Within mTASK, Na2MnH6 (Fm-3m) is found to have a net magnetic moment μ of 0.33 μB per atom.
Within v2-sregTM, a (10-10)-oriented film of TaMoFe4 (roughly 8 angstroms thick) is found to have a net magnetic moment μ of 0.91 μB per atom.
Within DFT-r2SCAN, CoPtCuAl5(110) (P4mm) (film thickness 4.0 Å) is found to have a net magnetic moment μ of 0.14 μB per atom.
A (10-10)-oriented film of RbVBr3 (roughly 13 angstroms thick) was studied in DFT (LDA), where its net magnetic moment μ equals 0.58 μB per atom.
Within DFT-HSE06, CoNiAl2 (P4/mmm) is found to have a net magnetic moment μ of 0.30 μB per atom.
Within DFT-HSE06, NbCo2Ga(110) (Fm-3m) (film thickness 8.3 Å) is found to have a net magnetic moment μ of 0.60 μB per atom.
Within DFT-PBEsol, U2Pd2Sn(100) (P4/mbm) (film thickness 7.4 Å) is found to have a net magnetic moment μ of 1.05 μB per atom.
The (0001) surface of CaIrO3 (R-3) (19.4 Å film) was studied in optB88-vdW, where its net magnetic moment μ equals 0.19 μB per atom.